compound & case & method & result \\
\hline
Al(EtCp)(CH3)2 adsorbed on Al/Ni-terminated NiAl(110) & - & rev-vdW-DF2 & shortest bond from adsorbate Al to surface Ni 2.52 Å; shortest bond from adsorbate Al to surface Al 2.76 Å; shortest bond from adsorbate C to surface Ni 2.08 Å; shortest bond from adsorbate C to surface Al 2.16 Å; longest Al-C bond length within the adsorbate 2.46 Å; longest C-C bond length within the adsorbate 1.52 Å \\
Al(acac) adsorbed on Ni(111) & acac: acetylacetonate & rev-vdW-DF2 & shortest bond from adsorbate Al to surface Ni 2.33 Å; longest C-C bond length within the adsorbate 1.49 Å; Al-O bond length within the adsorbate 1.83 Å; C-O bond length within the adsorbate 1.30 Å \\